When BiAs3Se6 in P2_1/m, no. 11 is calculated with r2SCAN, the computed Eg (direct) is 0.899 eV.
When Ni8GaGe2 in Immm is calculated with PBEsol, the electronic DOS in a window of about ±0.4 eV centered on the Fermi energy is 0.755 states/eV per atom, the Hill shear modulus is 72.63 GPa, the Young's modulus E in the Hill approximation is 193.6 GPa, the Hill-averaged Poisson ratio is 0.333, the polycrystalline longitudinal elastic wave velocity vl is 5.677 km s⁻¹ and the aggregate shear-wave velocity VS is 2.840 km s⁻¹.